Calculated properties

Rb2VOF5 in Imm2 | r²SCAN | crystallographic density Dx: 2.74 g/cm³ | energy relative to competing phases: 51 meV atom⁻¹ | cohesive energy: 4.50 eV/atom
NiVSe in Pnma | PBE | crystallographic density Dx: 7.58 g/cm³ | energy relative to competing phases: 375 meV atom⁻¹ | cohesive energy: 4.40 eV/atom | DOS(EF): 0.89 per eV per atom
Gd2PbO2 in I4/mmm | r²SCAN | crystallographic density Dx: 8.63 g/cm³ | energy relative to competing phases: -20 meV atom⁻¹ | cohesive energy: 6.02 eV/atom | DOS(EF): 0.29 per eV per atom
YCa3Sb3 in C2 | r2SCAN+rVV10 | crystallographic density Dx: 4.64 g/cm³ | cohesive energy: 4.06 eV/atom
HfTa4C5 in I4/m | r²SCAN | crystallographic density Dx: 14.10 g/cm³ | energy relative to competing phases: 3 meV atom⁻¹ | cohesive energy: 8.41 eV/atom | DOS(EF): 0.28 per eV per atom
BiAg2SbS4 in R-3m | r²SCAN | crystallographic density Dx: 6.44 g/cm³ | energy relative to competing phases: 44 meV atom⁻¹ | cohesive energy: 3.05 eV/atom
PbLuNa in P63/mmc | r²SCAN | crystallographic density Dx: 8.52 g/cm³ | cohesive energy: 3.14 eV/atom | DOS(EF): 0.075 per eV per atom
BiOF in P63mc | r²SCAN | crystallographic density Dx: 9.58 g/cm³ | energy relative to competing phases: 124 meV atom⁻¹; vs expt.: BiOF (E0_1 type, P4/nmm): density = 9.1 g/cm³
CuF2 in Pbca | r²SCAN | crystallographic density Dx: 5.12 g/cm³ | energy relative to competing phases: 13 meV atom⁻¹ | cohesive energy: 3.70 eV/atom; vs expt.: CuF2 (P21/c): density = 4.85 g/cm³, cohesive energy = 3.55 eV per atom (heats of formation)
NbTc2Al in Fm-3m | r²SCAN | crystallographic density Dx: 8.73 g/cm³ | energy relative to competing phases: 36 meV atom⁻¹ | cohesive energy: 6.05 eV/atom | DOS(EF): 0.90 per eV per atom
Tc2TaSi in Fm-3m | r²SCAN | crystallographic density Dx: 11.63 g/cm³ | energy relative to competing phases: 15 meV atom⁻¹ | cohesive energy: 6.82 eV/atom | DOS(EF): 0.56 per eV per atom
V3MnO6 in P1 | r2SCAN+U | crystallographic density Dx: 4.88 g/cm³ | energy relative to competing phases: 33 meV atom⁻¹
MgCr2Te4 in Fd-3m | r2SCAN+rVV10 | crystallographic density Dx: 5.48 g/cm³ | energy relative to competing phases: 16 meV atom⁻¹ | cohesive energy: 3.36 eV/atom
AuW2S4Br in Pmc21 | r2SCAN+rVV10 | crystallographic density Dx: 7.57 g/cm³ | energy relative to competing phases: 32 meV atom⁻¹ | cohesive energy: 4.98 eV/atom
MnNi2F6 in P42/mnm | r2SCAN+U | crystallographic density Dx: 4.47 g/cm³ | energy relative to competing phases: 4 meV atom⁻¹
ZnSiTe3 in Pcca | r2SCAN+rVV10 | crystallographic density Dx: 4.91 g/cm³ | cohesive energy: 3.02 eV/atom
Ru2CuBe3 in P-3m1, no spin | r²SCAN | crystallographic density Dx: 7.94 g/cm³ | cohesive energy: 4.89 eV/atom | DOS(EF): 0.38 per eV per atom
Cr3InS6 in R3 | r²SCAN | crystallographic density Dx: 4.20 g/cm³ | energy relative to competing phases: 39 meV atom⁻¹ | cohesive energy: 3.99 eV/atom
Mn2Ra2O5 in I4/mmm | r²SCAN | crystallographic density Dx: 8.09 g/cm³ | cohesive energy: 5.00 eV/atom
MnAgF5 in C2/c | r²SCAN | crystallographic density Dx: 4.41 g/cm³ | energy relative to competing phases: -6 meV atom⁻¹ | cohesive energy: 3.76 eV/atom | DOS(EF): 0.22 per eV per atom
K2MgC2O6 in R-3m, spin polarization neglected | r²SCAN | crystallographic density Dx: 2.80 g/cm³ | cohesive energy: 5.30 eV/atom; vs expt.: K2MgC2O6 (R-3m): density = 2.671 g/cm³ (single crystal)
Zn3In2S6 in P3m1 | PBE | crystallographic density Dx: 4.19 g/cm³ | energy relative to competing phases: 68 meV atom⁻¹ | cohesive energy: 3.03 eV/atom | DOS(EF): 0.01 per eV per atom; vs expt.: Zn3In2S6 (hexagonal): density = 4.23 g/cm³
Ni2ScSi in P63/mmc | r²SCAN | crystallographic density Dx: 5.81 g/cm³ | energy relative to competing phases: 40 meV atom⁻¹ | cohesive energy: 5.25 eV/atom | DOS(EF): 0.49 per eV per atom
ordered Mg0.25Zn0.75Te in Pmn21 | r2SCAN+rVV10 | crystallographic density Dx: 5.16 g/cm³ | energy relative to competing phases: 17 meV atom⁻¹ | cohesive energy: 2.75 eV/atom
RhNi4LaH6 in P3m1 | r²SCAN | crystallographic density Dx: 7.38 g/cm³ | energy relative to competing phases: 126 meV atom⁻¹ | cohesive energy: 3.73 eV/atom | DOS(EF): 0.35 per eV per atom
SnSe in P63mc | rev-vdW-DF2 | crystallographic density Dx: 5.63 g/cm³ | DOS(EF): 0.02 per eV per atom; vs expt.: SnSe (orthorhombic, Pnma): density = 6.18 g/cm³
GdTh2B6C3 in P6/mmm | r²SCAN | crystallographic density Dx: 8.33 g/cm³ | energy relative to competing phases: -19 meV atom⁻¹ | cohesive energy: 6.93 eV/atom | DOS(EF): 0.21 per eV per atom
MnLiS2 in I-42d | r²SCAN | crystallographic density Dx: 2.57 g/cm³ | energy relative to competing phases: 131 meV atom⁻¹ | cohesive energy: 3.71 eV/atom | DOS(EF): 0.35 per eV per atom
Gd3Na3Se2S4 in P-3m1 | PBE | crystallographic density Dx: 4.67 g/cm³ | energy relative to competing phases: 4 meV atom⁻¹ | cohesive energy: 4.45 eV/atom
TcBi2O5 in C2/m | r²SCAN | crystallographic density Dx: 8.39 g/cm³ | cohesive energy: 4.55 eV/atom
VP2O7 in I212121 | r2SCAN+U | crystallographic density Dx: 2.90 g/cm³ | energy relative to competing phases: 29 meV atom⁻¹
Re4YB4 in P42/nmc | r²SCAN | crystallographic density Dx: 13.34 g/cm³ | energy relative to competing phases: 238 meV atom⁻¹ | cohesive energy: 6.78 eV/atom | DOS(EF): 0.62 per eV per atom